Calculated properties

- an O vacancy near the interface of amorphous Al2O3 on amorphous InGa3Zn2O8, 1.7 Å into the amorphous InGa3Zn2O8 from interface 2, total charge 0, reaction: the O vacancy + H2 → 2 H on its cations: HISS (remark: one path at one site in one model; an end point may not be fully relaxed; not checked against measurements) formation energy of the initial state from the neutral site and gas-phase H2 0.52 eV, ΔETS vs. neutral site + H2(g) 1.75 eV, formation energy of the final state from the neutral site and gas-phase H2 0.29 eV
- O vacancy near the interface of Hf0.5Zr0.5O2 on SiO2 on Si(001), 0.1 Å into the amorphous Hf0.5Zr0.5O2 from interface 2, the first interface of SiO2 with Hf0.5Zr0.5O2, total charge 0, reaction: the O vacancy + H2 → 2 H on its cations: r2SCAN (remark: one path at one site in one model; not checked against measurements) formation energy of the initial state from the neutral site and gas-phase H2 1.10 eV, ΔETS vs. neutral site + H2(g) 1.23 eV, formation energy of the final state from the neutral site and gas-phase H2 -0.59 eV